| Crystal | Space group | System | Functional | ΔE vs. the undeformed cell [meV per atom] | Direction-averaged in-plane stress σip (positive for tension) [GPa] |
|---|---|---|---|---|---|
| CaSeO3 | P21/c | +0.75% biaxial strain in the (010) plane | DFT (r2SCAN) | 0.399 | 0.914 |
| tetragonal InTe | - | -2.4% (100) biaxial strain | r2SCAN+SOC | 6.089 | -1.260 |
| Zr3Ta4C7 | No. 160 | -4.5% (0001) biaxial strain, out-of-plane dimension fixed | MACE-MPA-0 (machine-learned potential) | 128.1 | -42.02 |
| Pt2CoPdNi4Si4 | Amm2 | +0.5% biaxial strain in the (001) plane | PET-OMat-S (machine-learned potential) | 0.563 | 1.437 |
| TlPtBiO6 | No. 149 | +0.8% (10-10) biaxial strain | PET-MAD-S 1.6 (machine-learned potential) | 1.010 | 1.487 |
| GaBPAs | No. 160 | -1.2% (0001) biaxial strain | PET-MAD-S 1.6 (machine-learned potential) | 3.628 | -2.971 |
| Fe5CoPd2Ni2 | No. 123 | -1% (001) biaxial strain | PET-OMat-S (machine-learned potential) | -0.026 | -0.832 |
| D019 Ti3Sn | No. 194 | +2% (0001) biaxial strain, out-of-plane dimension fixed | PET-OMAD-S (machine-learned potential) | 11.51 | 5.101 |
| La3Ni2S6 | I4/mmm | +1.2% biaxial strain in the (001) plane | hybrid DFT (HSE06) | 3.725 | 2.221 |
| cubic TiS2 | No. 227 | +1% (110) biaxial strain | PET-OMAD-S+D3(BJ) (machine-learned potential) | 1.261 | 1.145 |
| RaN2 | C2/c | -1.5% biaxial strain in the (010) plane | PET-MAD-S 1.6 (machine-learned potential) | 1.493 | -0.781 |
| CaFeNiSi2 | No. 119 | -1% (001) biaxial strain | WC | 2.409 | -2.570 |